DFT results

[PET-OMAD-S (machine-learned potential)] rhombohedral NbLi₃TeS₃ (R3m, rhombohedral): cell volume per atom = 28.4 Å3/atom